{"compound": "ScCoBC", "space_group": "Pmm2", "system": "1/1 superlattice", "method": "DFT-PBEsol", "average distance from B to the nearest atom [Å]": 1.622}